Computed values

- Li3La3Zn2Ge4 (lithium lanthanum zinc germanide) (P-3m1, #164): r²SCAN calculated band gap Eg 0.00 eV
- CuCl2 (copper(II) chloride) (I41/a, #88): r2SCAN+rVV10 enthalpy of formation -0.78 eV per atom; vs experiment: CuCl2 (C2/m): formation enthalpy -220.1 kJ/mol (298 K)
- EuB2O3F2 (P31m, #157): PBE0 Eg^PBE0 5.66 eV
- Na4Zn3Ge2P3 (P3m1, #156): r2SCAN+rVV10 ρ 3.52 g/cm³, E_compound − E_competing phases 38 meV/atom, energy of cohesion 2.76 eV per atom, total DOS at the Fermi energy 0.06 per eV per atom
- NaLaVO4 (sodium lanthanum vanadium oxide) (P4/nmm, #129): r2SCAN+U E_compound − E_competing phases 34 meV/atom
- Rb2LuYO4 (rubidium lutetium yttrium oxide) (P-3m1, #164): r²SCAN net magnetization 0.00 μB per atom
- BaZn(SeO3)2 (R-3, #148): GGA-PBE volume 15.7 Å^3/atom
- NaAlGeO4 (Cmc21): r²SCAN calculated band gap Eg 3.23 eV
- AcF3 (actinium fluoride) (P63/m, #176): r2SCAN+rVV10 volume 18.2 Å^3/atom
- LiLuO2 (lithium lutetium oxide) (P21/c, #14): HSE06 calculated minimum vertical gap between the valence and conduction bands 6.05 eV, ρ 8.48 g/cm³, E_compound − E_competing phases 54 meV/atom
- Li-Ir-Pt-Ga compound LiIrPtGa4 (P4/mmm, #123): r²SCAN ρ 10.46 g/cm³, energy of cohesion 4.24 eV per atom, total DOS at the Fermi energy 0.365 per eV per atom
- Sr9Dy4Ga2O18 (strontium dysprosium gallium oxide) (P-3c1, #165): HSE06 enthalpy of formation -2.90 eV per atom